Computed values

gaseous SeOF4⁺, doublet, cation of: tetrafluorooxoselenium; ωB97X-D3(BJ); largest fluorine–selenium–oxygen bond angle: 124 degrees
wurtzite GaN with Zn on 4.17% of the cation sites and Hf on 4.17% of the cation sites, stress-free, one quasi-random Ga44Zn2Hf2N48 cell, single domain; HSE (remark: not checked against measurements); piezoelectric modulus e33: 0.87 C/m²; piezoelectric modulus e31: -0.42 C/m²; piezoelectric modulus e15: -0.29 C/m²; effective thin-film piezoelectric coefficient e31,f: -0.67 C/m²